DFT results

Formula, Symmetry, Case, Functional, Remark, Result
amorphous gallium zinc oxide with an atomic Ga:Zn ratio of 2:1, -, "O atom (bonded to 2 Ga and 1 Zn; 3.14 Å from the defect) at an O vacancy holding one H (charge +1; as H on metal; the missing O was bonded to 2 Ga and 1 Zn; nearest metals Ga at 1.6 Å, Zn at 2.4 Å, Ga at 2.4 Å, Ga at 3.1 Å and Ga at 3.1 Å)", r²SCAN, such values missed their lab check; a learned potential made the glass, oxygen-17 quadrupolar coupling C_Q 4.85 MHz; η (EFG) 0.27
rutile TiO2, P42/mnm, "Ru on Ti's site, charge 0, spin 1, about D2h symmetry", r2SCAN on HSE06 geometries, -, N↑ − N↓ summed over all O atoms 0.53 electrons; N↑ − N↓ summed over all Ru atoms 1.43 electrons; N↑ − N↓ summed over all Ti atoms 0.04 electrons
amorphous indium zinc oxide with an atomic In:Zn ratio of 1:5, -, "O atom (bonded to 1 In and 3 Zn; 3.56 Å from the defect) at an O vacancy holding one H (charge -1; as H on metal; the missing O was bonded to 1 In and 3 Zn; nearest metals Zn at 1.6 Å, Zn at 1.9 Å, In at 2.1 Å, Zn at 2.5 Å and Zn at 3.1 Å)", r²SCAN, "such values missed their lab check; a learned potential made the glass; it may ionize in a larger cell; metals trap two of the electrons, and in HSE06 such forms are almost never as stable as charge +1; the sign means little, as η is near 1", oxygen-17 quadrupolar coupling C_Q -3.96 MHz; η (EFG) 0.91
O vacancy with added H and OH near the interface of SiO2 on Si(001) (model 3), -, "in the amorphous SiO₂, 1.8 Å away from interface 1", r²SCAN, one site in one model; shallow levels aren't counted; a lower structure may be missing; its depth differs with its charge, charge state stable for all Fermi levels in the Si band gap 0.00 e
cubic BAs, F-43m, "interstitial H atom (Hᵢ), M_tot = 1 μ_B at q = 0, M_tot = 0 μ_B at q = -1, metastable state at q = 0", DD-r2SCAN, -, mass-weighted atomic displacement between the relaxed 0 and -1 charge states 1.90 amu^½ Å; maximum atomic displacement between charge states 0 and -1 0.43 angstrom
Re_2 on clean monoclinic HfO₂(-111), -, "lowest-energy isomer identified, without surface reaction", r2SCAN+rVV10, this method missed its lab check; rests on an intact structure that is metastable against reacting with the surface, "energy per atom to break the cluster up completely into isolated adatoms on the surface 1.58 eV; energy to remove one atom from the cluster as an isolated adatom 3.16 eV; formation energy per metal atom (reference: bulk metal) 4.32 eV; cohesive energy per atom of the adsorbed cluster, including its bonding to the surface, vs. free atoms (positive = bound) 3.64 eV"
cyclo[CCH(O)CHCHCH]* → cyclo[C(O)CCHCHCH]* + H* on Cu(111), -, -, rev-vdW-DF2, this method missed its lab check, activation barrier relative to the adsorbed reactant 0.44 eV
amorphous gallium zinc oxide with an atomic Ga:Zn ratio of 1:5, -, "O atom (bonded to 1 Ga and 2 Zn; 3.23 Å from the defect) at interstitial H (charge -1; as a hydroxyl; nearest metals Zn at 2.5 Å, Zn at 2.6 Å, Zn at 2.7 Å, Zn at 2.8 Å and Zn at 2.9 Å)", r²SCAN, "not checked against measurements; a learned potential made the glass; metals trap two of the electrons, and in HSE06 such forms are almost never as stable as charge +1; includes a lasting rearrangement of the glass; without the cell's charged background, about 0.2 eV higher per unit of positive charge; with the core hole its sign may differ", initial-state contribution to the O 1s binding energy shift from the average over O atoms in the defect-free film -0.27 eV; defect-induced initial-state shift in the O 1s binding energy of the same atom -0.16 eV
amorphous In-Ga-Zn oxide (In:Ga:Zn = 1:1:4), -, "O atom (bonded to 2 Ga and 2 Zn; to 2 Ga and 1 Zn without the defect; 2.80 Å from the defect) at an O vacancy with one H 3.8 Å away (charge -1; as H on metal; the missing O was bonded to 1 In, 1 Ga and 2 Zn; the metals nearest to the vacant site are Zn at 1.6 Å, In at 1.6 Å, Zn at 2.1 Å, Zn at 2.4 Å and Ga at 2.9 Å)", r²SCAN, "not checked against measurements; a learned potential made the glass; it may ionize in a larger cell; metals trap two of the electrons, and in HSE06 such forms are almost never as stable as charge +1; without the cell's charged background, about 0.2 eV higher per unit of positive charge; with the core hole its sign may differ", initial-state contribution to the O 1s binding energy shift from the average over O atoms in the defect-free film -0.03 eV; defect-induced initial-state shift in the O 1s binding energy of the same atom -0.13 eV
amorphous Ga-Zn oxide (Ga:Zn = 5:1), -, "Ga atom (bonded to 4 O; 3.81 Å from the defect) at interstitial H (charge -1; as H on metal; nearest metals Zn at 1.7 Å, Ga at 1.7 Å, Zn at 2.8 Å, Ga at 3.1 Å and Ga at 3.1 Å)", r²SCAN, "not checked against measurements; a learned potential made the glass; usually not the lowest form at this charge; without the cell's charged background, about 0.2 eV higher per unit of positive charge; with the core hole its sign may differ", initial-state contribution to the Ga 1s binding energy shift from the average over Ga atoms in the defect-free film -0.01 eV; defect-induced initial-state shift in the Ga 1s binding energy of the same atom 0.00 eV
"hydroxylated α-Al2O3(0001), with 15.3 bridging OH per nm²", -, "surface O atom (bonded to 2 Al, and to Co of the adsorbate; accepting an H bond from O; 0.1 Å below the adsorbate-free surface's top heavy atom) beside the adsorbed product of the step O-H* + CoCp(CO)2 → O-Co(CO)2* + CpH, coverage 0.73 per nm²", PBEsol ΔSCF on r2SCAN+rVV10 geometries, "its lab check passed, but had no case like this; the product may have lower forms", "O 1s core ionization energy (relative to the vacuum level of the surface with no adsorbate, calibrated using one experimental peak) 533.89 eV; O 1s binding energy shift relative to the substrate peak -0.45 eV"
cristobalite-like GeSe₂, I-42d, "interstitial Ag atom (Agᵢ), with the chemical potential of silver at 0 eV with respect to the elemental reference phase", r2SCAN+rVV10 with HSE06 band edges, a lower state may be missing; not checked against measurements, charge-state +1 formation energy (EF at the VB maximum) -0.95 eV; charge-state -1 formation energy (EF at the VB maximum) 2.64 eV; charge-state -2 formation energy (EF at the VB maximum) 5.02 eV; formation energy with the Fermi level at midgap 0.23 eV
gas-phase Si₂H₆ activation by RuH₂(PF₃)₃ through oxidative addition to yield RuH₂(SiH₃)₂(PF₃)₃, -, -, transition-state theory with Eckart tunneling on PBE0-D3(BJ)//ωB97X-D3(BJ), "the same calculation in ωB97M-V missed its lab check on rates; overstated, as the saddle lies below the reactants; may be far slower at low pressure", "log10 rate constant (cm3 molecule-1 s-1, 100 °C, high-P limit) -12.4; log10 rate constant (cm3 molecule-1 s-1, 200 °C, high-P limit) -13.0; log10 rate constant (cm3 molecule-1 s-1, 300 °C, high-P limit) -13.4; log10 rate constant (cm3 molecule-1 s-1, 400 °C, high-P limit) -13.7"
amorphous phase of In-Ga-Zn-O with 3:2:1 cation stoichiometry, -, "O atom (bonded to 2 In and 1 Ga; to 3 In and 1 Ga without the defect; 2.82 Å from the defect) at interstitial H (charge -1; as a hydroxyl; nearest metals Ga at 2.4 Å, In at 2.5 Å, In at 2.8 Å, In at 3.0 Å and In at 3.6 Å)", r²SCAN, "such values missed their lab check; a learned potential made the glass; it may ionize in a larger cell; metals trap two of the electrons, and in HSE06 such forms are almost never as stable as charge +1; the sign means little, as η is near 1", oxygen-17 quadrupolar coupling C_Q 2.90 MHz; η (EFG) 0.97
the aqueous cleavage of the Si-Ge bond of SiH(OH)2-GeH3 (a cluster model of SiGe) by acid hydrolysis with H3O⁺, -, "3 further explicit waters, etchant at 1 mol/L, direct path with no adduct", B3LYP-D4/C-PCM, "this method missed its lab check; probably too high, as the hydronium must stay beside the bond; ωB97M-V's barriers for Ge and SiGe are far above those from measured etch rates", Gibbs free energy increase at 25 °C between the two points that define the ωB97M-V barrier 129.1 kJ/mol
MoS₂, -, "recoiling S atom, 2H, PKA with 3 Mo neighbours, 150 atoms, T = 0 K, r2SCAN+rVV10 lattice, direction [-0.18 -0.82 1 0.12], 50° from the closest bond vector, passing 0.8 Å from the Mo atom 3.9 Å ahead, one run with E_PKA = 24.8 eV", r2SCAN molecular dynamics, -, ΔE_pot at 441.32 fs (relative to the pristine crystal) 13.51 eV; ΔE_pot at 662.51 fs (relative to the pristine crystal) 12.43 eV
amorphous In-Ga oxide (In:Ga = 1:5), -, "Ga atom (bonded to 4 O; 3.12 Å from the defect) at an O vacancy (charge +2; the missing O was bonded to 4 Ga; nearest metals Ga at 2.2 Å, Ga at 2.3 Å, Ga at 3.1 Å, Ga at 3.1 Å and Ga at 3.1 Å)", r²SCAN, such values missed their lab check; a learned potential made the glass; includes a lasting rearrangement of the glass, ⁷¹Ga quadrupolar coupling constant C_Q 21.7 MHz; η (EFG) 0.89
beta-Ga₂O₃, -, "N–vacancy defect pair (NO–VGa), Ga site: 4-fold O coordination, mean distance 1.84 Å, O site: 3-fold Ga coordination, mean distance 1.87 Å, net moment 0 μB (q = -2) and 1 μB (q = -3)", HSE06, one charge is never the lowest (negative U); the pair isn't bound at some charges, (3-/2-) charge transition level above the VBM 2.97 eV; (3-/2-) charge transition level below the CBM 1.24 eV
amorphous phase of In-Ga-Zn-O with 1:4:1 cation stoichiometry, -, "O atom (bonded to 2 Ga and 1 Zn; 3.46 Å from the defect) at interstitial H (charge +1; as a hydroxyl; nearest metals Ga at 2.3 Å, Ga at 2.6 Å, In at 2.7 Å, Zn at 3.0 Å and Ga at 3.2 Å)", LAK on r2SCAN geometries, such values missed their lab check; a learned potential made the glass, oxygen-17 quadrupolar coupling C_Q -4.42 MHz
Si(111) terminated with one H per outermost Si atom, -, "etch step (*Si)2SiI2 + I(g) → (*Si)SiI3 + *Si• (I• breaking the Si-Si back bond; once the site has reacted with 1 HI), 1.15 nm² surface cell", HSE06-D3(BJ)//r2SCAN+rVV10, this method missed its lab check on barriers; a barrierless path may exist; a lower path may exist; its electronic state is in doubt; semilocal DFT tends to lower or remove radicals' barriers; the path was followed in a higher electronic state, "activation energy Ea, referenced to the adsorbed state 0.91 eV; reverse reaction barrier 0.66 eV"
amorphous phase of In-Ga-Zn-O with 3:1:1 cation stoichiometry, -, "O atom (bonded to 1 In and 2 Ga; 2.56 Å from the defect) at interstitial H (charge -1; as a hydroxyl; nearest metals Ga at 2.4 Å, Zn at 2.5 Å, In at 2.6 Å, In at 2.8 Å and In at 2.9 Å)", r²SCAN, "not checked against measurements; a learned potential made the glass; it may ionize in a larger cell; metals trap two of the electrons, and in HSE06 such forms are almost never as stable as charge +1; includes a lasting rearrangement of the glass; without the cell's charged background, about 0.2 eV higher per unit of positive charge; with the core hole its sign may differ", initial-state contribution to the O 1s binding energy shift from the average over O atoms in the defect-free film 0.49 eV; defect-induced initial-state shift in the O 1s binding energy of the same atom 0.13 eV
"TS1 for F⁻ cleaving the Si-N bond of SiF₃-NHSiF₃, a Si3N4 cluster model, in water", -, "3 further explicit waters, etchant at 1 mol/L, associative path; at this point: Si-F forms", B3LYP-D4/C-PCM, -, interatomic distance r(Si-N) for the bond to the departing group 1.679 angstrom; magnitude of the unstable-mode frequency 55 cm^-1; length of the forming Si–F bond 2.894 angstrom; attack angle relative to the bond to the leaving group 65 deg
InP, -, "Se–vacancy defect pair (SeP–VIn), charge -1, spin 1/2, about Cs symmetry, nucleus: P with 3 In at 2.55 Å, with the most spin", DD-PBE0 on HSE06 geometries, the isotropic part lacks core polarization, isotropic hfcc a(³¹P) 227 MHz; ³¹P anisotropic hyperfine coupling constant b (A∥ = a + 2b) 220 MHz
δ-ZnCl2(100), -, "reaction Zn(PEt3)* + PEt3(g) → Zn(PEt3)2* at a top Zn atom (originally bonded to 4 Cl), 1.82 nm² cell", ωB97M-V//r2SCAN+rVV10, not checked against measurements, reaction energy for uptake of the ligand -0.91 eV